Within DFT-HSE06, NiV2O4(SeO3)2 in No. 2 is found to have a max. abs. magnetic moment per Ni atom (within atomic spheres) of 1.72 Bohr magnetons. SrMgBr4 in No. 10 was studied in r2SCAN+rVV10 shifted to the HSE06 gap, where its n (λ = 589 nm, E nearly ⊥ bc) equals 1.79, its b-axis refractive index at 589 nm equals 1.83 and its refractive index at 7° from [001] at a wavelength of 589 nm equals 1.84.